Within r²SCAN, Nb_Te (site 1 of 2) in a sheet of As₂STe₂ (1-in-12 replacement) (remark: doubtful) is found to have a work function Φ of 4.98 eV. A (10-10)-oriented surface of Mo₃Ta₄W₂ (P-3m1) (15.6-Å-thick slab) was studied in GAM, where its work function Φ equals 3.93 eV.